First-principles data

gallium monophosphide, substitutional Si on the Ga site (Si_Ga) by DD-RSH-CAM (remark: not converged with the cell's size; this method missed its lab check on levels) → ZPL energy for hole capture by the 0 charge state 2.10 eV, E_rel (h⁺ capture at q = 0) 0.16 eV, mean energy of the phonons coupled to hole capture by a centre of charge 0 39 meV, Huang–Rhys factor (lower bound) for hole capture in the 0 charge state 4.2, classical nonradiative hole-trapping barrier (defect charge 0 before capture) 5.72 eV, PL band maximum ħω_max for radiative capture of a VBM hole in charge state 0 1.94 eV
Co(0001) with an adatom, reaction CoCl2(PMe3)2* → CoCl2(PMe3)2(g) at the added Co atom (originally bonded to 3 Co), 1.31 nm² cell by RPBE//r²SCAN+rVV10 (remark: not checked against measurements; a ligand lies nearer to the terrace than to the adatom; a state may be metastable; another spin state is close in energy) → energy to desorb the etch product 0.45 eV
a-Si2N2O with NH2, OH and NH surface densities of 1.7, 3.4 and 3.4 nm⁻², reaction BuSH → SBu* + H* (by S-H scission, opening one of the surface's Si-N bonds; BuSH = butanethiol), 1.18 nm² cell by r²SCAN+rVV10 (remark: not checked against measurements; its edge-sharing tetrahedra may be unusually reactive; one patch of a glass that a learned potential made; the slab has a lower form) → reaction energy from the separated reactants to the adsorbed products -0.88 eV
Heusler Au2InZr, r2SCAN structure by LAK + Boltzmann transport with a constant mean free path (remark: the same calculation in r2SCAN missed its lab check) → 295 K ordinary Hall coeff. (low field, − for electrons, + for holes) -4.46 ×10⁻¹⁰ m³/C
Al in Fm-3m, Ti-Ti pair (Ti on Al's site), 108-site supercell by PBEsol on rescaled r²SCAN geometries (remark: not checked against measurements; takes r2SCAN's k-mesh correction, which is too large for this functional; only an order of magnitude, with no vibrational entropy) → log₁₀ K_pair at 100 °C (dilute-limit equilibrium ratio of pair concentration to the product of isolated-solute concentrations, all per host atom) 2.2, log₁₀ K_pair at 400 °C (dilute-limit equilibrium ratio of pair concentration to the product of isolated-solute concentrations, all per host atom) 1.6
pyrrole adsorbed on Si(100)-(2×1), with one Cl on each dimer atom, coverage 0.85 per nm², intact by r²SCAN+rVV10 → Q_Bader(adsorbate), net 0.04 e, vacuum energy level shift on adsorption 0.16 eV
Zn-doped m-ZrO2 (P21/c), 9.38 cat% Zn, with 4.69% compensating O vacancies, stress-free, one quasi-random Zr29Zn3O61 cell by HSE06 hybrid DFT (remark: not checked against measurements) → computed bandgap (counting any defect levels) 5.1 eV
zb-GaN:In with In on 50% of cation sites, stress-free, one quasi-random Ga24In24N48 cell by r2SCAN meta-GGA (remark: not checked against measurements) → a-axis lattice constant 4.745 Å
Σ77 (645)[11-2] symmetric tilt grain boundary in CsCl-type IrAl by DFT (PBEsol) (remark: not checked against measurements) → grain boundary energy 1.672 J m⁻²
amorphous In-Ga-Zn oxide (In:Ga:Zn = 5:1:3), O atom (bonded to 2 In and 2 Zn at 1.86 to 2.28 Å), defect-free, quenched sample 1 by HSE06 on r²SCAN geometries (remark: such values missed their lab check; a learned potential made the glass) → ¹⁷O quadrupolar coupling constant C_Q 3.64 MHz
Al atom inserted into amorphous Zn2SiO4, charge +1, mean over cells by r2SCAN meta-GGA (remark: a learned potential made the glass; charge or spin leaves the guest in some cells) → QTAIM charge of Al at the start of migration 2.59 e, N↑ − N↓ in the initial state of migration 0 Bohr magnetons, dNN(Al) in the initial state of migration 1.71 Å, strain energy of the glass in the initial state of migration 8.25 eV
adsorbed AsH3 on the Si0.5Ge0.5(100)-2×1 surface with singly Cl-terminated dimers (one Cl per dimer atom), coverage 0.82 per nm², intact by r²SCAN+rVV10 (remark: not checked against measurements; one random arrangement of the alloy) → Ead (negative values indicate attraction to the surface) -0.16 eV
cuprite (red copper oxide), substitutional Ca on the Cu site (Ca_Cu), with the pure elements as reservoirs by rev-vdW-DF2 with HSE06 band edges (remark: not converged with the cell's size; not checked against measurements) → formation energy with the Fermi level at midgap -2.95 eV, thermodynamically stable charge state at EF = E_VBM + Eg/2 1 e
amorphous InGaZnO4, Ga atom (bonded to 4 O; 3.29 Å from the defect) at interstitial H (charge -1; as H on metal; nearest metals Zn at 1.6 Å, In at 2.1 Å, Zn at 2.8 Å, In at 3.0 Å and Ga at 3.3 Å) by LAK on r²SCAN geometries (remark: such values missed their lab check; a learned potential made the glass; usually not the lowest form at this charge) → quadrupole interaction constant C_Q of the ⁷¹Ga nucleus -19.0 MHz
SiO2 (amorphous, 4.1 surface OH per nm²), C atom (in a molecule with no bond to the surface; bonded to 3 H and C; 0.5 Å below the adsorbate-free surface's top heavy atom) of intact adsorbed GaEt3, coverage 0.69 per nm² by r²SCAN ΔSCF on r²SCAN+rVV10 geometries (remark: its lab check passed, but had no case like this; one small patch, and a learned potential made the glass; the surface is metastable, as it has a lower form) → carbon 1s ionisation energy referred to the adsorbate-free surface's vacuum level after calibration against a single measured line 289.88 eV
gas-phase dissociative electron attachment e⁻ + TiCp(OH)3 → TiCp(OH)2 + OH⁻ by PBE0-D3(BJ)//ωB97X-D3(BJ) (remark: not checked against measurements) → Eth (thermochemical, 0 K) 2.28 eV